Within optB88-vdW//rev-vdW-DF2, the reaction Me-amd* + O* → CH3NC(CH3)NCH2* + OH* on Ru(0001) (Me-amd: N,N'-dimethylacetamidinate) (remark: not checked against measurements) is found to have a reaction energy (each species adsorbed separately) of 0.36 eV.
Within r²SCAN+rVV10//rev-vdW-DF2, the reaction (CH3)3CN* → CH3C(CH2)(CH3)N* + H* on Mo(110) (remark: not checked against measurements) is found to have a reaction energy (each species adsorbed separately) of -0.32 eV.
Within optB88-vdW//r²SCAN+rVV10, the reaction C6H6N* + H2 → aniline + H* at a full inhibitor layer of aniline (bound by aniline → C6H6N* + ½ H2; 2.0 per nm²) on bare (110) face of tungsten (lateral cell area: 1.48 nm²) (remark: r2SCAN+rVV10 missed its lab check on layers' densities and losses) is found to have a reaction energy (from the separated reactants to the adsorbed products) of -0.86 eV, a reaction energy (from the separated reactants to the separated products) of 1.66 eV, a reaction energy (from the separated reactants to the separated products, with the surface annealed) of 1.59 eV and a desorption energy of the gaseous product of 2.53 eV.
Within r²SCAN+rVV10, the reaction iPrOH → OiPr* + H* (by O-H scission, opening one of the surface's Si-O bonds; iPrOH = isopropanol) on amorphous SiO2 with 4.1 OH/nm² (lateral cell area: 1.45 nm²) (remark: not checked against measurements; one patch of a glass that a learned potential made; the slab has a lower form) is found to have a reaction energy (from the separated reactants to the adsorbed products) of -0.89 eV.
dissociation of adsorbed CH3NCH2 into CH3NCH* and H* on Al-terminated Al3Ta(110) was studied in RPBE//rev-vdW-DF2 (remark: not checked against measurements), where its reaction energy (each species adsorbed separately) equals 0.31 eV.
Within optB88-vdW//rev-vdW-DF2, the reaction AlH(Cp)* → Al(Cp)* + H* on Al-terminated RuAl(100) (remark: this method puts whole depositions too far uphill) is found to have a reaction energy (each species adsorbed separately) of 0.53 eV.
C–H bond cleavage in chemisorbed CH, leaving C and H adatoms on Pt(111) was studied in optB88-vdW//rev-vdW-DF2 (remark: not checked against measurements), where its reaction energy (each species adsorbed separately) equals 0.55 eV.
Within RPBE//r²SCAN+rVV10, the etch step Cl2(g) → 2 Cl (each on 1 Al) (Cl2 breaking its Cl-Cl bond) on Al(111) at zero adsorbate coverage (lateral cell area of 1.10 nm²) (remark: not checked against measurements) is found to have a reaction energy (from the separated reactants to the product) of -3.86 eV.
Within rev-vdW-DF2, the splitting of surface-bound SiCl into adsorbed chlorine and silicon atoms on Rh(111) (remark: not checked against measurements) is found to have a reaction energy (each species adsorbed separately) of 0.05 eV.
the reaction NHNH* → 2 NH* on Mo/N-terminated β-Mo2N(001) was studied in rev-vdW-DF2 (remark: not checked against measurements), where its reaction energy (each species adsorbed separately) equals -1.37 eV.
the reaction Ti(N(CH3)2)Cp(NH)* → Ti(N(CH3)2)CpN* + H* on N/Ti-terminated TiN(100) was studied in RPBE//rev-vdW-DF2 (remark: this method puts whole depositions too far uphill), where its reaction energy (each species adsorbed separately) equals 0.90 eV.
dissociation of adsorbed MoOCl4 into MoOCl3* and Cl* on Si-terminated Mo3Si(110) was studied in r²SCAN+rVV10//rev-vdW-DF2 (remark: this method puts whole depositions too far uphill), where its reaction energy (each species adsorbed separately) equals -0.44 eV.